DFT results

[r²SCAN] Cs3CdH5 (space group I4/mcm), Cs-site Ba (BaCs) (8-fold site), 1/24 substitution: lattice constant a = 8.373 Å, lattice constant c = 12.61 Å, mean distance from the doped site to its 8 nearest neighbours = 2.839 Å, change in volume per atom = -0.816 %
[GGA-PBEsol] RaCrS2, (001) film, ~9 Å thick, indexed on the ordered crystal's axes: lattice constant a = 4.597 Å, mean distance to the nearest neighbour = 2.600 Å, height between the outermost atoms = 6.242 Å
[r²SCAN] AsP, As-site Ge (GeAs) in a sheet, 1/24 substitution: lattice constant a = 3.442 Å, lattice constant b = 5.945 Å, height between the outermost atoms = 1.557 Å, mean distance from the doped site to its 3 nearest neighbours = 2.388 Å, change in area per atom = 0.520 %
[GGA-PBEsol] Ba2Pd4Sn3Bi (space group P-4m2): lattice constant a = 4.797 Å, lattice constant c = 10.55 Å